DFT results

| compound | system | functional | remark | BE w.r.t. interstitial H at 7.0 Å into Si (BE > 0 if bound, EF = E_VBM of Si) [eV] | binding energy Eb vs. H_i located 7.0 Å into the Si (EF at mid-gap of Si, positive = bound) [eV] | binding energy Eb vs. H_i located 7.0 Å into the Si (EF at the Si CBM, positive = bound) [eV] |
|---|---|---|---|---|---|---|
| B_Si–H complex near the SiO2/Si(001) interface (model 2) | 8.0 angstroms inside the silicon from interface 1 | r²SCAN | one site in one model; not checked against measurements | 0.84 | 0.84 | 0.41 |